crystal & space group & case & theory & result \\
\hline
monoclinic SbB$_3$O$_6$ & C2, No. 5 & - & HSE06 & calculated VBM–CBM gap 5.28 eV \\
orthorhombic Na$_2$Li$_2$B$_2$O$_5$ & Cmcm, No. 63 & - & r²SCAN & E$_f$ -2.39 eV per atom \\
tetragonal Co$_4$Ni$_5$H & I4/mmm, No. 139 & double counting: fixed, kelvin: 600 & PBEsol+DMFT at 600 K with a fixed double counting, paramagnetic & E$_g$ (DMFT, paramagnetic) 0.0 eV; mass renormalisation factor within DMFT 2.4; γ$_{DMFT}$ per f.u. 184.6 mJ/(mol K²); largest long-time local moment (z component, paramagnetic DMFT) 1.0 μ_B; max. local √⟨m_z²⟩ (DMFT) 1.68 μ_B \\
triclinic (PH$_3$S)(PH$_3$Se) & P$\bar{1}$, No. 2 & - & r²SCAN+rVV10 & magnetic moment per atom 0.00 μB/atom \\
WMn & Pm-3m & - & r²SCAN & atomic volume 13.9 A^3/atom \\
Pd2Se3 & Pmmn & - & r²SCAN+rVV10 & atomic volume 23.4 A^3/atom \\
Sr3Fe2O4Cl2 & I4/mmm & - & r²SCAN+U & E$_f$ -2.47 eV per atom \\
I₁₀La₆Pd & P1̄ & - & r²SCAN+rVV10 & crystallographic density D$_x$ 5.19 g/cc; ΔE vs. competing phases 44 meV/atom; cohesive energy E$_c$ 4.12 eV per atom \\
hexagonal cesium magnesium trichloride & P6$_3$/mmc, No. 194 & - & r²SCAN0 & magnetic moment per atom 0.00 μB/atom \\
TiV2O7 & C2 & - & r²SCAN & E$_f$ -2.73 eV per atom \\
rhombohedral Li$_3$LaO$_3$ & R$\bar{3}$, No. 148 & - & HSEsol & magnetic moment per atom 0.00 μB/atom \\
tetragonal YPt$_4$Zn$_8$ & I4/mmm, No. 139 & - & GGA-PBE & crystallographic density D$_x$ 10.91 g/cc; ΔE vs. competing phases 29 meV/atom; cohesive energy E$_c$ 3.23 eV per atom; D(E$_F$) 0.41 per eV per atom \\
tetragonal Cu$_2$MoSe$_4$ & I$\bar{4}$2m, No. 121 & - & r²SCAN+rVV10, harmonic & lowest optical phonon frequency ω$_{opt}$(Γ) in r2SCAN (< 0 if imaginary) 78 cm-1; r2SCAN wavenumber of the highest optical mode at Γ excluding the non-analytical term 337 cm-1; lowest r2SCAN phonon frequency at zone-boundary points q = G/2 (negative if imaginary) 31 cm-1; r2SCAN most negative phonon frequency (0 if no imaginary modes) 0 cm-1; ω$_{max}$ (r2SCAN) 343 cm-1; phonon DOS centroid (r2SCAN) 168 cm-1 \\
orthorhombic YbHfO$_3$ & Pnma, No. 62 & - & r²SCAN & crystallographic density D$_x$ 10.45 g/cc; ΔE vs. competing phases -32 meV/atom; cohesive energy E$_c$ 7.00 eV per atom \\
hexagonal U$_3$TiGe$_5$ & P6$_3$/mcm, No. 193 & - & r²SCAN & magnetic moment per atom 0.24 μB/atom \\
tetragonal BeGa$_2$S$_4$ & I$\bar{4}$2m, No. 121 & - & HSEsol & magnetic moment per atom 0.00 μB/atom \\